Task: estimate the HSE06 result for cubic BaCu3Se3 (space group Pm-3n, No. 223).
Answer: calculated band gap 0.00 eV

Q: What does r²SCAN give for DyRu2B (space group Pnma)?
A: The volume is 14.8 Å3/atom.

Q: What does r2SCAN+rVV10 give for stannite-type Cu2MnGeTe4?
A: The ΔHf is -0.20 eV per atom.

Q: What does r2SCAN+rVV10 give for orthorhombic Sr2MgSb2 (space group Cmc2_1, No. 36)?
A: The ΔHf is -1.12 eV per atom.